Relaxed structures from a DFT study of Cl on O's site next to N on O's site in Al2O3 (R-3c)

They can include metastable forms, forms that only their symmetry keeps from distorting, and reference structures, such as a clean host or a free molecule. Many lattices were held, and may come from another functional. Learned potentials proposed many of the starting structures, and made any amorphous part.

A supercell with the defect (76 Al, 1 Cl, 1 N and 112 O atoms, charge +1, net moment 1 μB), relaxed in HSE06:
190
Lattice="4.7596 10.9917 -4.3321 7.1393 -9.6178 -4.3321 -11.8989 -1.374 -4.3321" pbc="T T T"
Al -0.007 -0.014 -11.075
Al -2.386 1.38 -10.591
Al 2.375 1.368 -10.58
Al 0.113 -2.796 -10.44
O -3.305 0.008 -9.753
O 6.208 0.013 -9.766
O -0.73 1.247 -9.756
O -3.11 2.863 -9.752
O -3.099 5.381 -9.752
O -3.128 -5.555 -9.675
O -0.905 -4.171 -9.696
N -3.157 -2.896 -9.71
O 1.716 -2.865 -9.709
O -0.707 -1.285 -9.725
O 4.039 -1.26 -9.748
O 1.461 -0.015 -9.746
O 4.026 1.264 -9.744
O 1.651 2.853 -9.739
O -0.922 4.115 -9.744
Al -4.784 -5.518 -8.872
Al 0.024 -5.533 -8.883
Al 2.41 -1.358 -8.878
Al 7.102 -1.381 -8.935
Al -2.38 -1.349 -8.866
Al 0 2.739 -8.907
Al -4.761 2.754 -8.906
Al 4.752 2.753 -8.899
Al -2.369 6.865 -8.912
Al 9.337 0.243 -8.589
Al -4.746 -8.254 -8.415
Al 2.396 -4.124 -8.407
Al -4.759 0.002 -8.426
Al 0.015 -0.003 -8.417
Al 4.758 0.021 -8.428
Al -2.373 4.115 -8.428
Al 2.379 4.126 -8.411
Al -4.732 8.246 -8.417
Al -2.308 -4.118 -8.349
O -3.841 -9.637 -7.575
O -1.657 -8.367 -7.576
O -6.409 -8.343 -7.585
O -4.041 -6.774 -7.551
O 0.729 -6.767 -7.58
O -6.21 -5.49 -7.576
O 3.301 -5.497 -7.585
O -4.007 -4.23 -7.595
O 0.743 -4.237 -7.568
O 5.474 -4.243 -7.588
O 7.796 -2.684 -7.59
O -6.401 -2.635 -7.585
O 3.118 -2.633 -7.569
O -3.831 -1.367 -7.573
O 0.938 -1.374 -7.572
O 5.665 -1.37 -7.593
O -6.405 -0.115 -7.582
O -1.642 -0.111 -7.58
O 3.115 -0.104 -7.576
O 7.802 -0.065 -7.635
O -4.031 1.486 -7.586
O 0.733 1.485 -7.582
O 5.475 1.505 -7.583
O 10.226 1.511 -7.607
O -1.454 2.743 -7.588
O -6.219 2.751 -7.576
O 3.297 2.758 -7.569
O 8.056 2.764 -7.592
O -4.025 4.003 -7.589
O 0.728 4.01 -7.579
O 5.481 4.021 -7.572
O -6.414 5.622 -7.557
O -1.65 5.605 -7.591
O 3.108 5.618 -7.566
O -3.835 6.863 -7.581
O 0.924 6.877 -7.58
O -6.416 8.106 -7.59
O -1.651 8.129 -7.588
O -4.03 9.722 -7.574
O -1.445 -5.514 -7.548
O -1.62 -2.627 -7.535
Cl 10.241 -1.373 -7.506
Al -0.001 5.497 -6.753
Al -7.134 -6.865 -6.736
Al -2.381 -6.885 -6.723
Al 2.377 -6.862 -6.743
Al 4.756 -2.756 -6.737
Al -4.751 -2.748 -6.743
Al 0.027 -2.747 -6.716
Al -7.12 1.36 -6.737
Al -2.377 1.374 -6.745
Al 2.381 1.38 -6.735
Al 7.115 1.405 -6.733
Al -4.729 5.472 -6.741
Al 4.76 5.504 -6.73
Al -2.38 9.612 -6.738
Al 9.271 -3.056 -6.589
Al 2.342 -9.59 -6.296
Al 4.759 -5.484 -6.267
Al -7.13 -1.38 -6.258
Al 7.075 -1.346 -6.293
Al -4.757 2.74 -6.261
Al 0 2.746 -6.262
Al 4.746 2.762 -6.25
Al -2.383 6.868 -6.266
Al 2.369 6.884 -6.26
Al 7.162 6.853 -6.276
Al -4.753 -5.506 -6.241
Al -0.001 -5.498 -6.24
Al -2.364 -1.376 -6.239
Al 2.39 -1.369 -6.246
Al -9.501 2.62 -6.24
O 4.006 -9.619 -5.492
O 1.639 -8.118 -5.42
O 6.404 -8.127 -5.421
O -0.926 -6.871 -5.401
O 3.824 -6.836 -5.423
O -3.106 -5.608 -5.405
O 1.647 -5.601 -5.409
O 6.403 -5.619 -5.411
O -5.478 -4.013 -5.421
O -0.718 -4.01 -5.4
O 4.034 -4.007 -5.417
O 6.215 -2.756 -5.417
O -8.049 -2.748 -5.414
O -3.296 -2.749 -5.412
O 1.466 -2.743 -5.406
O -10.247 -1.505 -5.408
O -5.482 -1.49 -5.421
O -0.716 -1.482 -5.399
O 4.039 -1.48 -5.413
O -7.867 0.097 -5.411
O -3.102 0.113 -5.421
O 1.655 0.114 -5.411
O 6.391 0.134 -5.426
O -10.451 1.321 -5.405
O -5.68 1.366 -5.425
O -0.921 1.377 -5.42
O 3.833 1.382 -5.411
O -7.859 2.606 -5.403
O -3.108 2.633 -5.425
O 1.648 2.636 -5.412
O 6.404 2.649 -5.416
O -5.478 4.231 -5.415
O -0.733 4.23 -5.421
O 4.024 4.253 -5.397
O -3.292 5.487 -5.422
O 1.455 5.506 -5.41
O 6.212 5.511 -5.405
O -0.739 6.752 -5.432
O 4.029 6.791 -5.395
O 1.612 8.412 -5.45
O 6.466 8.352 -5.438
O 3.816 9.637 -5.427
Al 4.869 8.277 -4.676
Al 4.762 -8.147 -4.583
Al -2.374 -4.124 -4.571
Al 2.388 -4.118 -4.576
Al -9.514 -0.027 -4.56
Al -4.757 0 -4.594
Al 0.003 0.008 -4.576
Al 4.756 0.009 -4.571
Al -2.387 4.112 -4.58
Al 2.367 4.118 -4.569
Al 2.36 -6.858 -4.093
Al -4.761 -2.747 -4.1
Al 0.011 -2.746 -4.088
Al 4.765 -2.74 -4.094
Al -7.146 1.36 -4.09
Al -2.387 1.379 -4.103
Al 2.378 1.366 -4.093
Al -0.033 5.465 -4.119
Al 4.751 5.5 -4.068
O -1.646 -2.86 -3.251
O 3.119 -2.861 -3.256
O -4.036 -1.249 -3.271
O -6.224 -0.004 -3.256
O -1.455 0.008 -3.266
O -4.047 1.276 -3.273
O -1.66 2.857 -3.254
O 3.112 -5.382 -3.249
O 0.927 -4.116 -3.237
O 0.733 -1.263 -3.237
O 3.308 -0.002 -3.25
O 0.727 1.259 -3.247
O 3.113 2.834 -3.239
O 0.915 4.104 -3.249
O 3.086 5.341 -3.215
Al -2.379 -1.368 -2.485
Al 2.398 -1.372 -2.417
Al -0.02 2.741 -2.408
Al 0.005 0.01 -1.933
